Simulation summary

IrAg₃Br₈ (R-3m, #166) was studied in r2SCAN+rVV10, where its Ag 4d electron count per atom (filled states) equals 9.8, its occupied Ag 4d band center relative to the Fermi level equals -2.92 eV, its Ir 5d electron count per atom (filled states) equals 7.5, its occupied Ir 5d band center relative to the Fermi level equals -2.94 eV, its Br 4p electron count per atom (filled states) equals 5.3 and its occupied Br 4p band center relative to the Fermi level equals -2.83 eV.

Within DFT-r2SCAN, HfCaTlF₇ (Cmcm, #63) is found to have a Tl 6s electron count per atom (filled states) of 1.9, a VBM-referenced center of mass of the occupied Tl 6s partial DOS of -1.23 eV, a Tl 6p electron count per atom (filled states) of 0.3, a VBM-referenced center of mass of the occupied Tl 6p partial DOS of -2.47 eV, a Hf 5d electron count per atom (filled states) of 1.4 and a VBM-referenced center of mass of the occupied Hf 5d partial DOS of -3.45 eV.

La2Fe2Al (Cmmm) was studied in DFT-r2SCAN, where its Al 3p electron count per atom (filled states) equals 2.2 and its occupied Al 3p band center relative to the Fermi level equals -1.63 eV.

RbPbPO4 (P21/m) was studied in DFT-r2SCAN, where its P 3p electron count per atom (filled states) equals 1.0, its VBM-referenced center of mass of the occupied P 3p partial DOS equals -4.64 eV, its O 2p electron count per atom (filled states) equals 5.0 and its VBM-referenced center of mass of the occupied O 2p partial DOS equals -2.39 eV.

Within DFT-r2SCAN, Fe₄MoHf₅ (P4/mmm, #123) is found to have a Hf 5d electron count per atom (filled states) of 3.1, an occupied Hf 5d band center relative to the Fermi level of -2.11 eV, a Mo 4d electron count per atom (filled states) of 5.4, an occupied Mo 4d band center relative to the Fermi level of -1.68 eV, a Fe 3d electron count per atom (filled states) of 6.9 and an occupied Fe 3d band center relative to the Fermi level of -1.49 eV.

Ga₂RhY₂ (C2/m, #12) was studied in DFT-r2SCAN, where its Y 4d electron count per atom (filled states) equals 1.9, its occupied Y 4d band center relative to the Fermi level equals -1.93 eV, its Rh 4d electron count per atom (filled states) equals 8.3, its occupied Rh 4d band center relative to the Fermi level equals -2.42 eV, its Ga 4s electron count per atom (filled states) equals 1.1 and its occupied Ga 4s band center relative to the Fermi level equals -6.48 eV.

Within DFT-r2SCAN, AlGa₄Au₃Ca₂ (P-4m2, #115) is found to have an Al 3p electron count per atom (filled states) of 2.3 and an occupied Al 3p band center relative to the Fermi level of -3.76 eV.

Pu₂C₃N₆ (C2/m, #12) was studied in DFT-r2SCAN, where its Pu 6d electron count per atom (filled states) equals 1.3, its VBM-referenced center of mass of the occupied Pu 6d partial DOS equals -5.89 eV, its Pu 5f electron count per atom (filled states) equals 5.2, its VBM-referenced center of mass of the occupied Pu 5f partial DOS equals -1.02 eV, its C 2p electron count per atom (filled states) equals 1.9 and its VBM-referenced center of mass of the occupied C 2p partial DOS equals -6.66 eV.

orthorhombic perovskite yttrium scandate was studied in DFT-r2SCAN, where its Y 4d electron count per atom (filled states) equals 1.2, its VBM-referenced center of mass of the occupied Y 4d partial DOS equals -2.23 eV, its Sc 3d electron count per atom (filled states) equals 1.2, its VBM-referenced center of mass of the occupied Sc 3d partial DOS equals -2.28 eV, its O 2p electron count per atom (filled states) equals 5.0 and its VBM-referenced center of mass of the occupied O 2p partial DOS equals -1.66 eV.

Within DFT-r2SCAN, Ga₄Pd₆Ca (P-6m2, #187) is found to have a Pd 4d electron count per atom (filled states) of 9.3, an occupied Pd 4d band center relative to the Fermi level of -3.35 eV, a Ga 4s electron count per atom (filled states) of 1.2, an occupied Ga 4s band center relative to the Fermi level of -6.80 eV, a Ga 4p electron count per atom (filled states) of 2.2 and an occupied Ga 4p band center relative to the Fermi level of -3.53 eV.

Within r2SCAN+U, CoCs₂SiO₄ (Cmc2₁, #36) is found to have a Cs 5p electron count per atom (filled states) of 5.9, a VBM-referenced center of mass of the occupied Cs 5p partial DOS of -7.68 eV, a Co 3d electron count per atom (filled states) of 7.2, a VBM-referenced center of mass of the occupied Co 3d partial DOS of -2.55 eV, a Si 3p electron count per atom (filled states) of 0.9 and a VBM-referenced center of mass of the occupied Si 3p partial DOS of -4.25 eV.

Within DFT-r2SCAN, Al₂PuSi₂ (Imma, #74) is found to have a Si 3p electron count per atom (filled states) of 2.6 and an occupied Si 3p band center relative to the Fermi level of -4.24 eV.